DFT results

Task: estimate the HSE06+D3 result for a substitutional aluminum impurity at the gallium site in gallium(II) sulfide (GaS) (R-3m) (25% Al).
Answer: a 3.584 Å, unit cell dimension c 23.80 Å, average bond length at the dopant site (4 nearest neighbors) 2.355 Å and relative variation of the volume per atom -0.156 %

Q: What does r2SCAN give for a substitutional manganese impurity at the silver site in MgAg2SnSe4 (I-42m) (1 in 10)?
A: The a is 5.965 Å, the unit cell dimension c is 12.35 Å, the average bond length at the dopant site (4 nearest neighbors) is 2.542 Å and the relative variation of the volume per atom is 0.183 %.

Q: What does PBEsol give for a substitutional ruthenium impurity at the cobalt site in EuCo2P2 (I4/mmm) (1 in 10)?
A: The a is 3.817 Å, the unit cell dimension c is 9.751 Å, the average bond length at the dopant site (4 nearest neighbors) is 2.293 Å and the relative variation of the volume per atom is 1.523 %.

Q: What does r2SCAN give for a substitutional arsenic impurity at the germanium site (site 3 of 3) in Ge3Si (Pmc21) (1 in 24)?
A: The a is 3.967 Å, the unit-cell parameter b is 6.836 Å, the unit cell dimension c is 6.521 Å, the average bond length at the dopant site (4 nearest neighbors) is 2.464 Å and the relative variation of the volume per atom is 0.416 %.

Task: estimate the r2SCAN result for a substitutional germanium impurity at the silicon site (next to 1 Si and 3 Sn) in Sn3Si2 (Cm) (1 in 12).
Answer: a 7.453 Å, unit-cell parameter b 21.74 Å, unit cell dimension c 4.312 Å, average bond length at the dopant site (4 nearest neighbors) 2.598 Å and relative variation of the volume per atom 0.413 %

Task: estimate the PBEsol result for a slab model of the (100) surface of Ca3Mg2Al7 (about 14 Å thick (on the ordered crystal's own axes)).
Answer: a 5.672 Å, unit-cell parameter b 9.665 Å and average nearest-neighbor distance 2.888 Å

Q: What does r2SCAN give for Ba2CuGa3Ge4 (C222) (remark: doubtful: the k-mesh, or the interpolation on it, may be too coarse)?
A: The a is 6.554 Å and the unit-cell parameter b is 6.602 Å.

Q: What does r2SCAN give for a substitutional copper impurity at the silicon site in barium disilicide (BaSi2) (P6/mmm) (1 in 24)?
A: The a is 4.103 Å and the average bond length at the dopant site (3 nearest neighbors) is 2.315 Å.

Task: estimate the r2SCAN result for In substituting for Sn in AuSnSb2 (I-42d) (1 in 8).
Answer: a 6.420 Å, unit cell dimension c 12.58 Å, average bond length at the dopant site (4 nearest neighbors) 2.854 Å and relative variation of the volume per atom -0.118 %

Q: What does PBEsol give for La5Ru2Ga (Fmmm)?
A: The a is 11.01 Å, the unit-cell parameter b is 11.02 Å and the unit cell dimension c is 13.80 Å.

Task: estimate the r²SCAN+D3(BJ) result for a substitutional phosphorus impurity at the sulfur site (site 1 of 2) in In6TeS2Se3 (P3m1) (25% P).
Answer: a 4.053 Å, unit cell dimension c 24.90 Å, average bond length at the dopant site (3 nearest neighbors) 2.483 Å and relative variation of the volume per atom 0.422 %

Task: estimate the r2SCAN result for a substitutional bromine impurity at the carbon site in rock-salt hafnium carbide (Fm-3m) (1 in 16).
Answer: a 4.697 Å, average bond length at the dopant site (6 nearest neighbors) 2.551 Å and relative variation of the volume per atom 3.676 %